Simulation summary

compound, system, theory, remark, result
Pm-3n W(110) on P42/ncm AuI(001), -, r2SCAN+rVV10, this method failed a lab check: work of separation, work of separation (WoS) 2.04 J/m2
Zr3GeO8(001) (I-42m) with a Pb(100) (Fm-3m) overlayer, -, r2SCAN+rVV10, -, shortest film–substrate distance 2.77 Å; interface dipole barrier 0.06 eV
Rh(001)–TiN(110) interface, -, r2SCAN+rVV10, -, interfacial cleavage energy 4.03 J/m2; metal–substrate work of adhesion Wa (not exceeding 2σ_metal) 4.03 J/m2; contact angle θ 72 °; interfacial distance 1.97 Å
R-3m PdCoO2(0001) on Fd-3m SrPd2(111), -, r2SCAN+rVV10, -, work of separation (WoS) 3.43 J/m2; shortest film–substrate distance 2.07 Å; contact potential 4.99 eV
Al0.4375Ga0.5625As/Zn0.8125Cd0.125Mg0.0625S0.125Se0.875 on Ge(110), -, HSE06 with spin–orbit coupling, this method failed a lab check: barrier for electrons, band offset CBM(second layer) − CBM(first layer) -0.468 eV
WC(10-10) (P-6m2) with a C(100) (Fd-3m) overlayer, -, r2SCAN+rVV10, an idealized interface; this method failed its lab check, relaxed-ion inverse interface capacitance -1.7 m²/F; relaxed-ion EOT penalty -0.6 Å
Al in place of Si at the interface of TiSi(010) on Si(110), 1.59×10¹⁴ per cm², r²SCAN, an idealized interface; this method failed its lab check, change in electron barrier height upon doping 0.14 eV
Zn/InGaAs2(001), -, r2SCAN with HSE06 band edges, this method failed a lab check: a barrier's change between two contacts on one III–V crystal; this method failed a lab check: a barrier's change between two nitrides or other such compounds on Si or Ge, electron Schottky barrier 0.01 eV; hole Schottky barrier 0.51 eV
P4/mmm CoPt(101) on P42/mnm CrO2(101), -, r2SCAN+rVV10, -, work of separation (WoS) 2.40 J/m2; shortest film–substrate distance 1.82 Å; contact potential -0.73 eV
ZnS(110) (F-43m) with a WP2(021) (Cmc21) overlayer, -, r2SCAN+rVV10, -, shortest film–substrate distance 2.10 Å; interface dipole barrier 0.30 eV
InAs(110) (F-43m) with an As2Te3(201) (C2/m) overlayer, -, r2SCAN+rVV10, -, work of separation (WoS) 0.29 J/m2; shortest film–substrate distance 3.02 Å; interface dipole barrier -0.32 eV
AlGaAs2(100) (P-4m2) [zincblende (110)] with a ZnSiAs2(110) (I-42d) overlayer, -, r2SCAN+rVV10, -, interfacial separation energy per unit area 1.84 J/m2; shortest cross-interface distance d_min 2.39 Å; interface dipole potential step 0.17 eV